{"formula": "B3 BeS", "xc": "r2SCAN", "mean high-frequency relative permittivity": 4.940, "directionally averaged long-wavelength refractive index": 2.223, "birefringence (ne − no)": 0.000}